Calculated properties

Formula & Space group & Case & Method & Average outward displacement of the defect's nearest neighbors [Å] & Largest atomic shift in the host crystal [Å] \\
\hline
GaAl3N3P & P3m1 & neutral Al-on-Ga antisite, 32-atom cell & DFT-PBE & -0.057 & 0.058 \\
Bi3SbSe2Te4 & Cm & neutral Se vacancy (site 1 of 2), 30-atom cell & r2SCAN+D3(BJ) & -0.128 & 0.209 \\
In3As2Sb & P3m1 & neutral Sb vacancy, 24-atom cell & DFT-PBEsol & -0.240 & 0.469 \\
willemite-II silicon nitride & - & neutral missing N atom, 56 atoms/cell & DFT-PBEsol & -0.058 & 0.100 \\
AsGa$_{6}$N$_{3}$P$_{2}$ & P1, #1 & neutral missing Ga atom (site 5 of 6), 24 atoms/cell & DFT-PBEsol & -0.083 & 1.986 \\
Ga$_{2}$InN$_{3}$ & P3m1, #156 & neutral Ga-on-In antisite defect (site 1 of 2), 36 atoms/cell & DFT-PBEsol & -0.158 & 0.182 \\
LiS$_{6}$SbTi$_{2}$ & R3, #146 & neutral Li-on-Ti antisite defect (site 2 of 2), 30 atoms/cell & DFT-PBE & 0.146 & 0.441 \\
C$_{3}$Ge$_{2}$Si$_{5}$ & R3m, #160 & neutral C-on-Si antisite defect (site 5 of 5), 30 atoms/cell & DFT (LDA) & -0.235 & 0.253 \\
Ba2BiSbO4Cl2 & Amm2 & neutral Cl vacancy (4-fold site), 30-atom cell & DFT-r2SCAN & -0.005 & 0.089 \\
Pt5Rh3 & I4/mmm & neutral Pt vacancy (next to 8 Pt and 4 Rh), under -0.5% of biaxial strain in the (001) plane, 32-atom cell & DFT-PBEsol & -0.060 & 0.074 \\
ordered KBr$_{0.75}$Cl$_{0.25}$ & Im$\bar{3}$m, #229 & neutral missing K atom, 32 atoms/cell & DFT-PBEsol & 0.112 & 0.237 \\
2H-WSe2 & P63/mmc & neutral W vacancy, 24-atom cell & PBE+D3(BJ) & -0.037 & 0.052 \\
ScGa3O6 & R3 & neutral Sc-on-Ga antisite (site 3 of 3), 40-atom cell & DFT-PBE & 0.070 & 0.092 \\
Ga5AlAs6 & R3 & neutral Al vacancy, 48-atom cell & DFT-PBE & -0.242 & 0.281 \\
ordered Zr$_{0.25}$Ti$_{0.75}$Si$_{2}$ & C222, #21 & neutral missing Ti atom (10-fold site), 36 atoms/cell & DFT-PBEsol & -0.033 & 0.126 \\
C$_{3}$GeSi$_{4}$ & P$\bar{4}$3m, #215 & neutral C-on-Si antisite defect, 32 atoms/cell & DFT-PBE & -0.254 & 0.261 \\
CHfOZr & R3m, #160 & neutral Zr-on-Hf antisite defect, 28 atoms/cell & DFT-PBEsol & 0.033 & 0.053 \\
CdZnS2 & P-4m2 & neutral Zn-on-S antisite, 32-atom cell & DFT-PBEsol & 0.036 & 0.611 \\
GaRu$_{3}$ & P6$_{3}$/mmc, #194 & neutral missing Ga atom, 24 atoms/cell & DFT-PBEsol & -0.060 & 0.107 \\
Al$_{3}$NO$_{3}$ & R$\bar{3}$m, #166 & neutral missing N atom, 56 atoms/cell & DFT-PBEsol & -0.004 & 0.055 \\
ZrPtSi2 & Pmc21 & neutral Pt-on-Zr antisite, 32-atom cell & DFT-r2SCAN & -0.068 & 1.141 \\
CNNbTi & P$\bar{1}$, #2 & neutral Ti-on-Nb antisite defect, 32 atoms/cell & DFT-r2SCAN & -0.033 & 0.039 \\
ordered Ge$_{1.5}$Si$_{1.5}$N$_{4}$ & R3, #146 & neutral missing N atom (next to 1 Ge and 2 Si), 28 atoms/cell & DFT-PBE & -0.042 & 0.300 \\
C$_{2}$SiTi & P3m1, #156 & neutral missing C atom (site 3 of 6), 36 atoms/cell & DFT-r2SCAN & 0.179 & 0.453 \\
FN$_{2}$RbW & P4/mmm, #123 & neutral missing Rb atom, 30 atoms/cell & DFT-PBE & -0.011 & 0.069 \\
ordered In$_{0.8}$Ga$_{0.2}$P$_{0.8}$As$_{0.2}$ & Cm, #8 & neutral missing P atom (site 2 of 4), 30 atoms/cell & DFT-PBE & -0.251 & 0.556 \\
AlGaO$_{3}$ & R3c, #161 & neutral Al-on-Ga antisite defect, 40 atoms/cell & DFT-PBEsol & -0.053 & 0.068 \\
vulcanite copper monotelluride & Pmmn, #59 & neutral missing Cu atom, 32 atoms/cell & r2SCAN+D3(BJ) & -0.081 & 0.201 \\
SbOBr & P4/nmm & neutral Br vacancy, 24-atom cell & PBE+D3(BJ) & 0.008 & 0.048 \\
As$_{3}$Br$_{3}$Sb$_{4}$ & P$\bar{1}$, #2 & neutral missing As atom (6-fold site), 40 atoms/cell & PBE+D3(BJ) & -0.243 & 0.441 \\
marcasite-type ruthenium diantimonide & - & neutral missing Sb atom, biaxial ε$_{∥}$ = -2.4% on (001), 24 atoms/cell & DFT-PBE & 0.138 & 0.213 \\
ordered GaSb$_{0.25}$As$_{0.75}$ & P$\bar{4}$3m, #215 & neutral missing Ga atom, 32 atoms/cell & DFT-PBE & -0.301 & 0.640 \\